Simulation summary

rev-vdW-DF2 gives Ge1 O4 Pb3 (space group Cm, #8) a crystal density of 8.748 g/cm3, an average nearest-neighbor distance ⟨dNN⟩ of 2.125 Å, an a-axis lattice constant of 5.063 Å, a cell parameter along the b axis of 4.921 Å, a length of lattice vector c of 11.56 Å and a β angle of the conventional unit cell of 91.22 °.

DFT-PBE gives As1 Cl1 Ni3 Y2 (space group R3m, #160) a crystal density of 6.125 g/cm3, an average nearest-neighbor distance ⟨dNN⟩ of 2.469 Å, an a-axis lattice constant of 5.445 Å, a length of lattice vector c of 14.71 Å and an average As-site bond length (3 nearest neighbors) of 2.333 Å.